Nb$_2$SnPtS$_8$, neutral S vacancy (site 1 of 8) in a sheet, 36-atom simulation cell
functional: r2SCAN+SOC
mean density of states in a window of roughly ±0.4 eV centred on E$_F$: 0.304 states/eV per atom

Ga$_2$InNAs$_2$ (space group Imm2, No. 44), substitutional Si on the Ga site (next to 4 As), x_Si = 10%
functional: LDA
mean density of states in a window of roughly ±0.4 eV centred on E$_F$: 0.129 states/eV per atom

NbB$_2$ (space group P-3m1, No. 164)
functional: HSE06
mean density of states in a window of roughly ±0.4 eV centred on E$_F$: 0.295 states/eV per atom

Pt$_2$S$_3$Se (space group Pm, No. 6)
functional: rev-vdW-DF2
mean density of states in a window of roughly ±0.4 eV centred on E$_F$: 0.189 states/eV per atom

NbTa$_2$TiC$_3$ (space group R3m, No. 160), neutral C vacancy (next to 3 Nb and 3 Ta), 28-atom simulation cell
functional: PBEsol
mean density of states in a window of roughly ±0.4 eV centred on E$_F$: 0.533 states/eV per atom

AlPd$_4$YMg$_2$ (space group R-3m, No. 166)
functional: HSE06
mean density of states in a window of roughly ±0.4 eV centred on E$_F$: 0.320 states/eV per atom

Nb$_2$ZrK$_3$O$_9$ (space group P-3m1, No. 164), neutral N in an interstitial position, 30-atom simulation cell
functional: r2SCAN+D3(BJ)+SOC
remark: doubtful: the average over energy may be far from the value at the Fermi level itself, and can even change the other way
mean density of states in a window of roughly ±0.4 eV centred on E$_F$: 0.092 states/eV per atom

Sn$_2$Al$_2$Ba (space group P4/nmm, No. 129), neutral Ba vacancy, 30-atom simulation cell
functional: r²SCAN
mean density of states in a window of roughly ±0.4 eV centred on E$_F$: 0.311 states/eV per atom

Nb$_{17}$YC$_9$ (space group R3m, No. 160)
functional: HSE06
mean density of states in a window of roughly ±0.4 eV centred on E$_F$: 0.341 states/eV per atom

Rh$_3$PtRu$_8$ (space group C2, No. 5), large pair separation
functional: BLYP
mean density of states in a window of roughly ±0.4 eV centred on E$_F$: 1.063 states/eV per atom

Ga$_4$Pd$_2$RhBa (space group R-3m, No. 166), neutral Ba self-interstitial, 32-atom simulation cell
functional: EV93
mean density of states in a window of roughly ±0.4 eV centred on E$_F$: 0.413 states/eV per atom

Cu3Au-type Cu$_3$Pd
functional: rVV10
mean density of states in a window of roughly ±0.4 eV centred on E$_F$: 0.398 states/eV per atom

Al$_4$MgLi$_3$ (space group P-4m2, No. 115), substitutional Ag on the Li site (14-fold site), 1/12 substitution
functional: rev-vdW-DF2
mean density of states in a window of roughly ±0.4 eV centred on E$_F$: 0.320 states/eV per atom

LaIr2CoAl4 (space group R-3m), Rh substituting for Ir, 1 in 8
functional: r²SCAN
mean density of states in a window of roughly ±0.4 eV centred on E$_F$: 0.398 states/eV per atom

Co4Ni3 (space group P63/m), neutral Co vacancy (next to 9 Co and 3 Ni), 28-atom cell
functional: r²SCAN
mean density of states in a window of roughly ±0.4 eV centred on E$_F$: 0.897 states/eV per atom
DOS spin polarization near E$_F$: -69.00 %
M$_{tot}$ per cell: 36.54 μ_B
maximum local spin moment: 1.997 μ_B

Ga$_3$Pd$_2$Sr (space group P6/mmm, No. 191), substitutional Zr on the Sr site, x_Zr = 25%
functional: r²SCAN
mean density of states in a window of roughly ±0.4 eV centred on E$_F$: 0.443 states/eV per atom

Ti$_6$CN (space group P-31c, No. 163)
functional: PBEsol
mean density of states in a window of roughly ±0.4 eV centred on E$_F$: 0.944 states/eV per atom

In$_6$GaAlN$_6$As$_2$ (space group Cm, No. 8)
functional: HSE06
mean density of states in a window of roughly ±0.4 eV centred on E$_F$: 0.055 states/eV per atom

Ge$_4$Si$_5$C$_3$ (space group P3m1, No. 156)
functional: HSE06
mean density of states in a window of roughly ±0.4 eV centred on E$_F$: 0.120 states/eV per atom

orthorhombic Cu$_3$AsS$_4$, substitutional Te on the Cu site (site 2 of 2), 1/12 substitution
functional: r²SCAN
mean density of states in a window of roughly ±0.4 eV centred on E$_F$: 0.267 states/eV per atom

Zn$_3$Sr (space group C2/m, No. 12), substitutional Al on the Zn site (site 3 of 3), 1/27 substitution
functional: GAM
mean density of states in a window of roughly ±0.4 eV centred on E$_F$: 0.503 states/eV per atom

Al$_3$Rh$_4$Ti (space group P4/mmm, No. 123)
functional: optB88-vdW
mean density of states in a window of roughly ±0.4 eV centred on E$_F$: 0.566 states/eV per atom

MoCo2Al (space group P4/mmm), neutral C interstitial, 32-atom cell
functional: r²SCAN
mean density of states in a window of roughly ±0.4 eV centred on E$_F$: 0.605 states/eV per atom

In$_6$AuNiCoPd (space group Pm, No. 6)
functional: vdW-DF-cx
mean density of states in a window of roughly ±0.4 eV centred on E$_F$: 0.393 states/eV per atom

Ir$_2$Si (space group Pnma, No. 62), substitutional Co on the Si site, 1/8 substitution
functional: PBEsol
mean density of states in a window of roughly ±0.4 eV centred on E$_F$: 0.633 states/eV per atom
DOS spin polarization near E$_F$: -9.33 %
M$_{tot}$ per cell: 2.121 μ_B
maximum local spin moment: 1.502 μ_B

Hf2TiS2Se4 (space group P-3m1), neutral S vacancy, 36-atom cell
functional: MVS
remark: doubtful: the average over energy may be far from the value at the Fermi level itself, and can even change the other way
mean density of states in a window of roughly ±0.4 eV centred on E$_F$: 0.293 states/eV per atom

HfS<sub>2</sub>TaTe<sub>2</sub> (space group P3m1)
functional: LDA
mean density of states in a window of roughly ±0.4 eV centred on E$_F$: 0.474 states/eV per atom

BiAgSb$_2$Te$_4$ (space group I4/mmm, No. 139)
functional: BLYP
mean density of states in a window of roughly ±0.4 eV centred on E$_F$: 0.487 states/eV per atom

WV$_6$Ge (space group Amm2, No. 38)
functional: AM05
mean density of states in a window of roughly ±0.4 eV centred on E$_F$: 1.043 states/eV per atom

Al$_3$PtTa$_2$ (space group R-3m, No. 166)
functional: GAM
mean density of states in a window of roughly ±0.4 eV centred on E$_F$: 0.474 states/eV per atom

Sc2MoAl3 (space group R-3m)
functional: rev-vdW-DF2
mean density of states in a window of roughly ±0.4 eV centred on E$_F$: 0.759 states/eV per atom

Co$_2$Ti$_5$ (space group C2/c, No. 15), neutral Co self-interstitial, 28-atom simulation cell
functional: PBEsol
remark: doubtful: it relaxed to a cell whose proportions differ from the given one's by over 8%
mean density of states in a window of roughly ±0.4 eV centred on E$_F$: 1.060 states/eV per atom